Simulation summary

formula; space group; system; functional; remark; ΔE_f [eV]
Ge; P43212; neutral F interstitial, 24-atom cell, from the pure elements; DFT-PBE; -; -1.99
tetragonal InSc₃N₄; #139; neutral N-site vacancy (next to 2 In and 4 Sc), 32-atom cell, from the pure elements; DFT-PBEsol; -; 2.15
trigonal SnSi₃Ge₄; #156; neutral Si-site vacancy (next to 4 Si), 32-atom cell, from the pure elements; MACE-MPA-0 (machine-learned potential); -; 2.15
Pb2HfZrO6; R3m; neutral Pb vacancy (site 1 of 2), 30-atom cell, from the pure elements; DFT-PBEsol; -; 4.97
rhombohedral SiGe; #166; neutral Ge-site vacancy, 64-atom cell, Si-rich; DFT-r2SCAN; doubtful; 3.67
cubic perovskite strontium titanate; -; neutral Ti on the Sr site, 35-atom cell, from the pure elements; DFT (LDA); doubtful: the cell's symmetry or starting geometry may have kept it from a lower structure; 5.43
trigonal In₃As₂Sb; #156; neutral As-site vacancy (site 2 of 4), 36-atom cell, from the pure elements; DFT-PBEsol; -; 2.41
InGa2PSb2; P3m1; neutral P vacancy, 24-atom cell, from the pure elements; PET-MAD-S 1.6 (machine-learned potential); -; 2.58
orthorhombic AlCoBi₂O₆; #25; neutral O-site vacancy (next to 2 Al), 30-atom cell, from the pure elements; r2SCAN+rVV10; "not the ground state; doubtful: it includes the strain energy of another functional's geometry"; 2.95
hexagonal MoSeTe; #187; neutral native Mo interstitial, under -0.75% of biaxial strain in the (0001) plane, 24-atom cell, from the pure elements; MACE-MPA-0 (machine-learned potential); doubtful: it includes the strain energy of another functional's geometry; 2.55
dhcp aluminum; -; neutral N interstitial, 48-atom cell, from the pure elements; DFT-PBE; doubtful; -0.74
CdSbSe3; -; neutral Se vacancy in a sheet, 30-atom cell, from the pure elements; DFT (LDA); doubtful; -0.18
orthorhombic TiHfN; #31; neutral Hf on the Ti site, 24-atom cell, from the pure elements; DFT-PBE; -; 0.20
LiCrO2; C2/m; neutral O vacancy, 32-atom cell, from the pure elements; DFT-PBE; -; 4.69
tetragonal HZO; #115; neutral Hf on the Zr site, 24-atom cell, from the pure elements; WC; doubtful: it includes the strain energy of another functional's geometry; 0.03
chromium(III) oxychloride; -; neutral Cl-site vacancy in a sheet, 24-atom cell, from the pure elements; vdW-DF-C09; doubtful: it includes the strain energy of another functional's geometry; 3.06